At the DFT (r2SCAN) level, v(V)⁰ (8-fold site) in V-Au compound V3Au2 (No. 139) (gold-rich, 25 atoms/cell) shows a defect formation enthalpy ΔH_f of 2.4 eV.
According to hybrid DFT (HSE06), a neutral Cu vacancy in Cu2Ni3Ge2 (R-3m) (28-atom cell, from the pure elements) (remark: doubtful: it includes the strain energy of another functional's geometry) has a defect formation enthalpy ΔH_f of 0.9 eV.
At the r²SCAN+SOC level, V(Zr)⁰ in HfZr2TiSi8 (hafnium zirconium titanium silicide) (No. 38) (36-atom cell, chemical potentials of the pure elements) (remark: doubtful: it includes the strain energy of another functional's geometry) shows a defect formation enthalpy ΔH_f of 3.8 eV.
At the MS1 level, V(La)⁰ in La-Ga-Al compound La2GaAl7 (No. 115) (30-atom cell, chemical potentials of the pure elements) (remark: doubtful: it includes the strain energy of another functional's geometry) shows a defect formation enthalpy ΔH_f of 3.0 eV.